Simulation summary

- In2Rh, (10-10) film, thickness of about 13 Å, with substitution of the outermost In by Al: HSE06 computed band gap 0.00 eV
- Mo4ReS8Se2 [Cm]: HSE03 computed band gap 0.00 eV
- Cl6GeScTl(11-20) surface [No. 149], film thickness 13.4 Å: HSEsol computed band gap 4.41 eV
- MnFe2Ge, (110) film, about 8 Å thick, with Ru for the outermost Fe: HSE06 computed band gap 0.00 eV
- Fe3Pt2(101) surface [No. 139], film thickness 7.9 Å: PBEsol computed band gap 0.00 eV
- Ge4SiSn5 [No. 8]: HSE06 computed band gap 0.00 eV
- MnTa2(001) surface [No. 139], film thickness 9.7 Å: HSE06 computed band gap 0.00 eV
- Bi3SbTe6 [P21/m]: HSE06 computed band gap 0.94 eV
- B6V2W(10-10) surface [No. 191], film thickness 9.0 Å: TM computed band gap 0.00 eV
- AsTaTe(100) surface [No. 71], film thickness 5.4 Å: HSE06 computed band gap 0.00 eV
- LaY2ScO6 [Cm], (010) surface, 5.6 Å film: HSE06 computed band gap 3.79 eV
- Al5CuNi2(11-20) surface [No. 160], film thickness 5.6 Å: PBEsol computed band gap 0.00 eV
- MgGa2GeN4 [I-42m], (100) surface, 4.6 Å film: HSE06 computed band gap 0.27 eV
- AgCuS4Sb2 [No. 31]: LDA computed band gap 0.82 eV
- Cr2FePtZr8 [No. 21]: PBEsol computed band gap 0.00 eV
- CaLa2Mg(110) surface [No. 99], film thickness 13.0 Å: r²SCAN+SOC computed band gap 0.00 eV